## O vacancy close to the interface between Al2O3 and the cation-terminated (001) surface of In0.5Ga0.5As, 0.0 Å into the amorphous Al2O3 from interface 2, the lower cation-terminated (001) face of In0.5Ga0.5As against Al2O3, total charge +1, reaction: H in the O vacancy → the vacancy + H on a nearby anion
HISS + transition-state theory with a kT/h prefactor results
remark: one path at one site in one model; not checked against measurements
log10 of the zero-point-energy-corrected forward reaction frequency in Hz (s⁻¹) at 125 °C: -12.1
log10 of the zero-point-energy-corrected forward reaction frequency in Hz (s⁻¹) at 400 °C: -1.7

## a Ge dangling bond (backed by three Si) near the interface of SiO2 on relaxed Si0.75Ge0.25(001), 0.5 Å into the Si0.75Ge0.25 from interface 2, total charge +1, reaction: Ge-H + H in a bond of the channel → bare Ge + H2
r2SCAN + transition-state theory with a kT/h prefactor results
remark: one path at one site in one model; may include a change elsewhere in the stack; the reactants have a lower arrangement; the same calculation in HSE06 missed its lab check
log10 of the zero-point-energy-corrected forward reaction frequency in Hz (s⁻¹) at 125 °C: -3.4
log10 of the zero-point-energy-corrected forward reaction frequency in Hz (s⁻¹) at 400 °C: 3.5

## Ge dangling bond with mixed back-bonding (two Si, one Ge) near SiO2-covered relaxed Si0.5Ge0.5(001), 1.4 Å into the Si0.5Ge0.5 from interface 1, total charge 0, reaction: Ge• + HF → Ge-F + H
RPBE + transition-state theory with a kT/h prefactor results
remark: one path at one site in one model; the released atom ends up bonded, not free; not checked against measurements
log10 of the zero-point-energy-corrected forward reaction frequency in Hz (s⁻¹) at 125 °C: -3.9
log10 of the zero-point-energy-corrected forward reaction frequency in Hz (s⁻¹) at 400 °C: 3.2
log10 of the ZPE-corrected reverse rate constant in s⁻¹ at 125 °C: 2.5
log10 of the ZPE-corrected reverse rate constant in s⁻¹ at 400 °C: 7.0

## N dangling-bond defect (two Si back bonds) near the nitrogen-incorporated SiO2/Si(110) interface, 0.3 Å into the amorphous SiO2 from interface 2, total charge 0, reaction: N-H → bare N + H on a nearby anion
RPBE + transition-state theory with a kT/h prefactor results
remark: one path at one site in one model; not checked against measurements
log10 of the zero-point-energy-corrected forward reaction frequency in Hz (s⁻¹) at 125 °C: -13.0
log10 of the zero-point-energy-corrected forward reaction frequency in Hz (s⁻¹) at 400 °C: -2.2